First-principles data

MnRh₅Cu₂ [I4/mmm, #139], neutral antisite rhodium on the manganese sublattice (Rh_{Mn}), 32-site supercell; AM05; density of states within about 0.4 eV of the Fermi level: 1.170 states/eV per atom; spin polarisation near the Fermi level: 16.00 %; net spin moment of the cell: 5.896 μB; largest spin moment on one atom: 2.747 μB
ScNi₅Ga₇ [C2, #5]; OFR2 (remark: doubtful: the average over energy may be far from the value at the Fermi level itself, and can even change the other way); density of states within about 0.4 eV of the Fermi level: 0.505 states/eV per atom
Ti₅Mo₂C₇ [R-3m, #166], vanadium incorporated on the titanium sublattice (site 1 of 3), 20% V-doped; r2SCAN+SOC; density of states within about 0.4 eV of the Fermi level: 0.312 states/eV per atom
Sr18Al17SnSi36 [R3m]; DFT (LDA); density of states within about 0.4 eV of the Fermi level: 0.221 states/eV per atom
Y₈PtSe₃S₄ [R-3m, #166], neutral yttrium-site vacancy (V_{Y}) (next to 3 S and 3 Se), 64-site supercell; r2SCAN+SOC; density of states within about 0.4 eV of the Fermi level: 0.419 states/eV per atom
Sc₆GeTe₃S₂ [C2, #5]; MS0; density of states within about 0.4 eV of the Fermi level: 0.467 states/eV per atom
tetrataenite (NiFe), tungsten incorporated on the iron sublattice (W_{Fe}), 1 in every 16 substituted; DFT-r2SCAN; density of states within about 0.4 eV of the Fermi level: 0.602 states/eV per atom; spin polarisation near the Fermi level: -45.38 %; net spin moment of the cell: 51.41 μB; largest spin moment on one atom: 3.052 μB
famatinite-type Cu₃SbSe₄, scandium incorporated on the antimony sublattice (Sc_{Sb}), 1 in every 4 substituted; DFT (LDA); density of states within about 0.4 eV of the Fermi level: 0.473 states/eV per atom
TiVInC [P-3m1, #164], zinc incorporated on the indium sublattice (Zn_{In}), 1 in every 8 substituted; r2SCAN+rVV10; density of states within about 0.4 eV of the Fermi level: 0.489 states/eV per atom
TiPd₆Bi [P4/mmm, #123], neutral titanium-site vacancy (V_{Ti}), 32-site supercell; DFT-HSE06; density of states within about 0.4 eV of the Fermi level: 0.294 states/eV per atom
LaGaAl₃ [I4mm, #107], neutral antisite lanthanum on the aluminum sublattice (La_{Al}) (4-fold site), 45-site supercell; DFT-r2SCAN; density of states within about 0.4 eV of the Fermi level: 0.445 states/eV per atom
PdPt₃P₂Te₆ [C2/m, #12]; HSE12; density of states within about 0.4 eV of the Fermi level: 0.233 states/eV per atom
NbW₂MoS₈ [P1, #1]; r2SCAN+rVV10; density of states within about 0.4 eV of the Fermi level: 0.269 states/eV per atom
La₂Au₄GaSi₃ [P-4m2, #115], lead incorporated on the silicon sublattice (Pb_{Si}) (4-fold site), 1 in every 12 substituted; DFT-r2SCAN; density of states within about 0.4 eV of the Fermi level: 0.343 states/eV per atom
Ta3TeS [Cmcm]; rev-vdW-DF2; density of states within about 0.4 eV of the Fermi level: 0.618 states/eV per atom; energy of mixing from Ta3Te2 and Ta3S2 in the I4/mmm structure: -8.489 meV/atom
Sr₂AgSn₅ [I4mm, #107], gallium incorporated on the tin sublattice (Ga_{Sn}) (8-fold site), 1 in every 20 substituted; HSE03; density of states within about 0.4 eV of the Fermi level: 0.367 states/eV per atom